harmonic transition-state theory on optB88-vdW//rev-vdW-DF2 run on the reaction Ru(cod)(CO)3* → Ru(cyclo[CCH2CH2CHCHCH2CH2CH])(CO)3* + H* on Ru(0001) precovered with 7.5 O per nm², 1.59 nm² cell, cod: 1,5-cyclooctadiene (remark: the same calculation in rev-vdW-DF2 missed its lab check on clean surfaces' barriers; a ligand is bound by another atom than usual; may be too fast, as any rise to the separated fragments isn't counted) finished: log10 of the forward rate constant in s⁻¹ at 200 °C = 5.3, log10 of the forward rate constant in s⁻¹ at 300 °C = 6.5, log10 of the forward rate constant in s⁻¹ at 400 °C = 7.5
r²SCAN on HSE06 geometries run on hafnium zirconate in Pc, #7, strontium-carbon pair (Sr_Hf–C_O), polar orthorhombic phase, Hf and Zr in alternate (001) planes, charge +1, spin 1/2, on the O site with 2 Hf and 2 Zr at a mean 2.19 Å, about C1 symmetry, nucleus: O with 1 C at 1.39 Å, 2 Hf at 2.18 to 2.34 Å and 1 Zr at 2.31 Å, 1.39 Å from the atom with the most spin (remark: this charge is never the stable one) finished: ¹⁷O nuclear quadrupole coupling e²Qq/h = -6.69 MHz, Voronoi spin population of the atom = 0.084 electrons
LDA run on AbC BaC-stacked antiparallel heterobilayer of MgBr2 on SnSe2, anion positions in capital letters, lowest plane first, strained to remove the lattice mismatch (remark: not checked against measurements) finished: total energy minus that of the AbC AcB-stacked structure = 2.59 meV per unit cell, interlayer distance between facing atomic planes = 3.094 Å, ΔV (top vacuum − bottom vacuum) = 158.7 mV, rigid-layer shear mode frequency = 14.6 cm^-1, rigid-layer breathing mode frequency = 28.9 cm^-1
r²SCAN+rVV10 run on clean (110)-oriented InAs surface, reaction As(CH3)3(g) → As(CH3)2* + CH3* (dissociative adsorption; As(CH3)2 goes to the As atom and CH3 to the In atom) at two bonded surface atoms (bare In and bare As), periodic surface cell, 1.57 nm² finished: TS distance between the two As atoms that become bonded = 3.38 Å, d(C–In) at the TS (bond formed) = 2.25 Å, transition-state interatomic distance of the As–C bond broken in the reaction = 3.05 Å, lower bound on ν_imag at the transition state = 107 cm^-1
r²SCAN+rVV10 run on short-circuited TiN(111)/wz-Al0.67Sc0.33N(0001)/TiN(111) heterostructure with each electrode terminated by its Ti plane, 8 cation planes thick, ordered alloy with zigzag chains of the rarer cation, rock-salt TiN strained to fit the film, abrupt single-domain model, with Pt in place of the metal of the electrode's first plane at its top interface, polarized toward the top interface, planes counted from the interface that the polarization points away from (remark: not checked against measurements; the electrode is strained by up to 5.6%; an electrode reconstructed) finished: DOS(EF) of cation plane 7 = 0.0037 per eV per cation, DOS(EF) of cation plane 8 = 0.011 per eV per cation
PBEsol ΔSCF on r²SCAN+rVV10 geometries run on OH-terminated α-Al2O3(0001) with terminal and bridging OH densities of 5.1 and 5.1 nm⁻², respectively, N atom (in C9H24HfN3; bonded to 2 C and Hf; one of 3 alike) of the adsorbed product of the step O-H* + Hf(NEtMe)4 → O-Hf(NEtMe)3* + HNEtMe, adsorbed at a surface density of 0.73 × 10¹⁴ per cm² (remark: its lab check passed, but had no case like this; the product may have lower forms) finished: BE(N 1s) relative to E_vac of the surface prior to adsorption (single-line experimental calibration) = 402.57 eV
r²SCAN on r²SCAN+rVV10 geometries run on a-SiCN:H with 21 at.% H (modeled as Si46N32C26H28), reaction Si-C + H2 → Si-H + H-C of one molecule with one Si-C bond, attack at Si bearing 2 N and 2 C, on one 1.9 Å bond picked for its low-lying product, the leaving C shared by 3 Si at 110° and 117° to the bond (remark: not checked against measurements; the glass is a bond-switching model; this glass's gap and easiest reactions may be those of defects) finished: reactant complex energy with respect to the isolated molecule and the empty glass = 0.89 eV
harmonic transition-state theory on rev-vdW-DF2 run on the reaction NiCl2* → NiCl* + Cl* on Si-terminated NiSi2(111) precovered with 15.6 Si per nm², 1.15 nm² cell (remark: this method missed its lab check on clean surfaces' barriers; an adsorbed state may be short-lived; it may split as it lands) finished: log10 of the forward rate constant in s⁻¹ at 200 °C = 12.0, log10 of the forward rate constant in s⁻¹ at 300 °C = 12.1, log10 of the forward rate constant in s⁻¹ at 400 °C = 12.1
RPBE//rev-vdW-DF2 run on elementary step CH2C* → CH2* + C* on Ti5Si3(0001) with mixed Si/Ti termination (remark: the program warned about an electronic state; an adsorbed atom has sunk below the surface) finished: activation barrier relative to the adsorbed reactant = 0.12 eV
HISS run on an O vacancy in amorphous In-Ga oxide (In:Ga = 1:5), 180-atom sample no. 7 (remark: a learned potential made the glass; not checked against measurements) finished: trap depth below EC of the (+2/0) level, with the energetically preferred site taken for each charge = 0.26 eV
HSE06 run on monoclinic zirconium oxide in P21/c, #14, lanthanum-carbon pair (La_Zr–C_O), most stable geometry for each charge state (remark: it may have changed its form; not checked against measurements) finished: formation energy at -2% (001) biaxial strain relative to the unstrained crystal, charge state +3, Fermi level at the valence band maximum = 325 meV
HSE06 run on monoclinic (P21/c) HfO2 with Sc on 3.12% of the cation sites and V on 3.12% of the cation sites, stress-free, one quasi-random Hf30ScVO64 cell finished: average clamped static dielectric constant = 18.4, minimum principal static dielectric constant (clamped, constant strain) = 14.8, intermediate principal static κ at fixed strain = 19.0, largest principal static dielectric constant at fixed strain = 21.4
rev-vdW-DF2//r²SCAN+rVV10 run on (2×1)-reconstructed Ge(100) carrying one Br on every dimer atom, etch step (*Ge)2GeBr2 + Br(g) → (*Ge)GeBr3 + *Ge• (Br• breaking the Ge-Ge back bond; once the site has reacted with 1 Br2), 1.28 nm^2 surface supercell (remark: not checked against measurements; includes the strain of a crowded layer; its electronic state is in doubt; one ligand starts as a bridge to another atom; other bonds change too; without the halogen atom's spin-orbit coupling) finished: energy of the product relative to the separated reactants = -0.74 eV
HISS run on wurtzite aluminium nitride in P63mc, #186, vacancy-silicon pair (V_N–Si_Al), total spin moment of 1 μB in the -1 charge state and 0 μB in the -2 charge state, with a metastable structure in the -2 charge state (remark: one charge is never the lowest (negative U); such barriers missed their lab check, and real ones can be far lower) finished: classical electron trapping barrier from configuration-coordinate potential energy curves, defect charge -1 before capture = 0.01 eV, ΔEb for e⁻ capture (Marcus), initial charge state -1 = 0.01 eV
r²SCAN run on amorphous Ga-Zn oxide (Ga:Zn = 1:1), O atom (bonded to 2 Ga and 1 Zn; 3.96 Å from the defect) at interstitial H (charge -1; as H on metal; nearest metals Zn at 1.7 Å, Zn at 1.7 Å, Ga at 3.1 Å, Ga at 3.2 Å and Ga at 3.4 Å) (remark: such values missed their lab check; a learned potential made the glass; usually not the lowest form at this charge; the sign means little, as η is near 1) finished: C_Q (e²qQ/h) of ¹⁷O = -4.25 MHz, asymmetry ηQ of the quadrupole coupling tensor = 0.96
r²SCAN ΔSCF on r²SCAN+rVV10 geometries run on TaN(100) (cubic, clean, distorted), surface Ta atom (bonded to 5 N, and to Cl of the adsorbate; 0.6 Å below the adsorbate-free surface's top heavy atom; one of 3 alike) beside intact adsorbed SiHCl3, adsorbed at a surface density of 0.65 × 10¹⁴ per cm² (remark: its lab check passed, but had no case like this; the thin slab distorts; the surface is metastable, as it has a lower form; partly dissociated, with a bond stretched by over 18%; the slab is probably too thin, so it may be 0.4 eV off; its calibration, in a metal, may not carry over; at best metastable, as a reacted form is lower) finished: EB(Ta 4f7/2) (EF = 0, calibrated to one experimental line) = 24.00 eV